Compound  Space group  Case  Functional  Remark  Result
TiMoC  I4₁md, no. 109  -  BEEF-vdW  doubtful: it includes the strain energy of another functional's geometry  energy of formation -0.40 eV/atom
Ag₂CdSiS₄(100) surface  I-42m, no. 121  film 5.5 angstroms in thickness  DFT-r2SCAN  -  electron affinity 3.38 eV